Calculated properties

Formula; System; Theory; Remark; min E_seg vs. interstitial solute in bulk Au (E_seg < 0: segregation favored) [eV]
C segregated at the Σ5 (310)[001] symmetric tilt grain boundary in fcc Au; A = 0.54 nm² per solute; PBEsol; the same calculation in r2SCAN missed its lab check; -1.01